Simulation summary

At the r2SCAN level, an O atom (bonded to 2 In, 1 Ga and 1 Zn; 2.57 Å from the defect) at an O vacancy holding two H (charge +2; as one H on metal and a hydroxyl; the missing O was bonded to 3 In and 1 Zn; nearest metals Zn at 1.7 Å, In at 2.2 Å, In at 2.3 Å, In at 2.5 Å and Zn at 3.0 Å) in InGaZnO₄ in the amorphous phase (remark: not checked against measurements; a learned potential made the glass; without the cell's charged background, about 0.2 eV higher per unit of positive charge; with the core hole its sign may differ) shows an O 1s BE shift (initial state only) vs. mean O BE of the defect-free film of 0.50 eV and an initial-state O 1s core-level binding energy shift relative to the same atom in the defect-free structure of 0.58 eV.